First-principles data

| Crystal | Space group | System | Theory | Electronic density of states near the Fermi level (within about 0.4 eV) [states/eV per atom] |
|---|---|---|---|---|
| trigonal Hf2Mo2C3Si | P3m1, No. 156 | Fe substitutional on Mo (site 3 of 4), Fe doping level: 25% | r2SCAN-L | 0.405 |
| monoclinic Sr2CaPt6PdB2 | C2/m, No. 12 | Ag substitutional on Pt, 1-in-18 replacement | HSE06 | 0.194 |